amorphous SiO2 with 4.1 OH per nm², C atom (in C4H12N, which has no bond to the surface; bonded to 3 H and C; 2.0 Å below the adsorbate-free surface's top heavy atom) of reacted HNEt2 (turned into C4H12N (with H from the slab, with no bond to the surface)), coverage 0.69 per nm² by HSE06 ΔSCF on r²SCAN+rVV10 geometries (remark: its lab check passed, but had no case like this; one small patch, and a learned potential made the glass; the surface is metastable, as it has a lower form; other products may be lower) -> core-level C 1s binding energy (from the vacuum level of the adsorbate-free surface, calibrated to one measured line) 290.42 eV